Simulation summary

Within PBEsol, the (010) surface of monoclinic AgZnGaSe3 (Cm) (8.0 Å film) is found to have a γ_surf of 0.31 J/m^2.
Within r²SCAN+SOC, the (100) surface of monoclinic Pd2Au3Sn2 (C2/m) (9.2 Å film) (remark: doubtful: it includes the strain energy of another functional's geometry) is found to have a γ_surf of 0.87 J/m^2.
Within r²SCAN, the (001) surface of tetragonal Ti4O5 (I4/m) (6.2 Å film) is found to have a γ_surf of 1.27 J/m^2.
The (010) surface of monoclinic PbCdSn2Te4 (C2/m) (4.4 Å film) was studied in PET-OMat-S (machine-learned potential), where its γ_surf equals 0.10 J/m^2.
Within r²SCAN, the (110) surface of monoclinic Co7Pt3 (C2/m) (14.0 Å film) is found to have a γ_surf of 2.40 J/m^2.
Within PBEsol, the (11-20) surface of rhombohedral Co2PdNi4 (R-3m) (6.3 Å film) is found to have a γ_surf of 2.40 J/m^2.
Within r²SCAN+SOC, the (11-20) surface of rhombohedral BaLa3 (R-3m) (11.2 Å film) (remark: doubtful: it includes the strain energy of another functional's geometry) is found to have a γ_surf of 0.62 J/m^2.
Within r²SCAN, the (010) surface of orthorhombic La3FeC3 (Cmcm) (10.6 Å film) (remark: doubtful) is found to have a γ_surf of 0.86 J/m^2.
The (110) surface of Y2PtIn (P4/mmm) (12.5 Å film) was studied in optB88-vdW (remark: doubtful: it includes the strain energy of another functional's geometry), where its γ_surf equals 1.16 J/m^2.
The (010) surface of BaMgF4 (Cmcm) (14.4 Å film) was studied in r²SCAN+SOC, where its γ_surf equals 0.34 J/m^2.
Within r²SCAN+D4, the (100) surface of monoclinic ordered Ga0.5Al0.5P (C2/m) (6.4 Å film) is found to have a γ_surf of 0.93 J/m^2.
The (110) surface of tetragonal MgPd5Ag4 (P4/mmm) (6.7 Å film) was studied in r²SCAN+SOC (remark: doubtful: it includes the strain energy of another functional's geometry), where its γ_surf equals 1.28 J/m^2.
The (11-20) surface of rhombohedral Ga3AlN2P2 (R3m) (7.0 Å film) was studied in HSE06 (remark: doubtful: it includes the strain energy of another functional's geometry), where its γ_surf equals 0.49 J/m^2.
The (100) surface of PtCu2Al (I-4m2) (5.6 Å film) was studied in HISS (remark: doubtful: it includes the strain energy of another functional's geometry), where its γ_surf equals 1.66 J/m^2.
The (010) surface of monoclinic LaCO (C2/m) (5.9 Å film) was studied in optB88-vdW, where its γ_surf equals 1.10 J/m^2.
Within WC, the (010) surface of orthorhombic Hf2ZrIrAu2Al3 (Amm2) (11.6 Å film) (remark: doubtful: it includes the strain energy of another functional's geometry) is found to have a γ_surf of 2.08 J/m^2.
Within r²SCAN+SOC, the (110) surface of cubic CuPtSb (F-43m) (12.9 Å film) (remark: doubtful: it includes the strain energy of another functional's geometry) is found to have a γ_surf of 0.92 J/m^2.
The (100) surface of tetragonal CoPtCu2 (I4/mmm) (7.3 Å film) was studied in EAM (force field), where its γ_surf equals 2.23 J/m^2.
The (10-10) surface of hexagonal Zr3RhPd2Al3 (P-62m) (6.2 Å film) was studied in r²SCAN, where its γ_surf equals 2.04 J/m^2.
The (100) surface of tetragonal Sr2CaAu2 (P4/mbm) (12.1 Å film) was studied in PBEsol, where its γ_surf equals 0.69 J/m^2.
The (010) surface of monoclinic Al2B2N3As (Cm) (6.6 Å film) was studied in r²SCAN, where its γ_surf equals 1.00 J/m^2.
Within PBEsol, the (110) surface of orthorhombic Sc3ZnN (Cmcm) (9.4 Å film) is found to have a γ_surf of 1.54 J/m^2.
The (101) surface of tetragonal Ni5Cu (P4/mmm) (7.2 Å film) was studied in r²SCAN, where its γ_surf equals 2.34 J/m^2.
The (001) surface of triclinic La6CN2 (P-1) (8.3 Å film) was studied in MACE-MPA-0 (machine-learned potential) (remark: doubtful), where its γ_surf equals 0.56 J/m^2.
The (100) surface of TiVW (P4/nmm) (10.8 Å film) was studied in PET-OMAD-S (machine-learned potential), where its γ_surf equals 2.64 J/m^2.
The (001) surface of tetragonal Ca4In2O (I41/amd) (13.7 Å film) was studied in BEEF-vdW (remark: doubtful: it includes the strain energy of another functional's geometry), where its γ_surf equals 0.68 J/m^2.
The (001) surface of tetragonal YGe (I41/amd) (10.6 Å film) was studied in r²SCAN, where its γ_surf equals 0.98 J/m^2.
Within HSE06, the (001) surface of Sc5Ga2N7 (C2/m) (13.7 Å film) is found to have a γ_surf of 2.04 J/m^2.
The (010) surface of Fe2PtNi4 (Cm) (5.1 Å film) was studied in PBEsol, where its γ_surf equals 2.56 J/m^2.
The (100) surface of Ta5Pd (Cmmm) (9.2 Å film) was studied in EAM (force field), where its γ_surf equals 1.82 J/m^2.
The (001) surface of BaNiSb (P213) (6.8 Å film) was studied in HSE06 (remark: doubtful: it includes the strain energy of another functional's geometry), where its γ_surf equals 0.54 J/m^2.
The (11-20) surface of RbScHgBr6 (P312) (10.6 Å film) was studied in HSEsol (remark: doubtful: it includes the strain energy of another functional's geometry), where its γ_surf equals 0.11 J/m^2.